DFT results

With LDA, we obtain for a sheet of Be2PI (R3m, No. 160) (2-layer stack) (remark: doubtful) an electron affinity of 4.14 eV.
Calculations on a (001)-oriented scheelite-type WBaO4 surface (film 12.9 angstroms in thickness) with PBE yield an electron affinity of 2.44 eV.
With HSE06, we obtain for a sheet of Ga3P3H2 (R3m) (2 layers) (remark: doubtful) an electron affinity of 1.81 eV.
With PBE, we obtain for a (110)-oriented AlInN2 surface (I-42d, No. 122) (film 6.7 angstroms in thickness) an electron affinity of 4.30 eV.
Calculations on a sheet of BN (P-6m2) (3 layers) with LDA yield an electron affinity of 1.77 eV. In experiments on BN (cubic, F-43m), the electron affinity is -0.3 eV.
With PBE+D3(BJ), we obtain for a (10-10) film of CdSe (~15 Å thick) an electron affinity of 4.56 eV.
With LDA, we obtain for a (110)-oriented c-BAs surface (film 10.2 angstroms in thickness) an electron affinity of 4.84 eV.
Calculations on a (001)-oriented tetragonal BaO2 surface (film 10.1 angstroms in thickness) with PBEsol yield an electron affinity of 2.25 eV.